DFT results

HSE06 predicts that ScIr2Ga (Fm-3m) (-1% biaxial strain in the (110) plane) has a density of states N(E) averaged over approximately E$_{F}$ ± 0.2 eV of 0.064 states/eV per atom, a total energy per atom referenced to zero strain of 4.012 meV/atom and an average of the two in-plane principal stresses (tension taken as positive) of -4.410 GPa. SevenNet-0 (machine-learned potential) predicts that TiV$_{2}$RuN$_{2}$ (#44) has an E$_{form}$ of -0.75 eV atom⁻¹. r²SCAN predicts that TiHf$_{2}$Ga (#123) has a ρ of 10.60 g/cm³, an average nearest-neighbor distance of 2.960 angstrom, an a-axis lattice constant of 4.244 angstrom, a c-axis lattice parameter of 4.126 angstrom and an average distance from the Hf site to its 12 nearest neighbors of 2.973 angstrom. r²SCAN predicts that Rb$_{2}$MgO$_{2}$ (#72) has an atomic volume of 19.0 A^3/atom.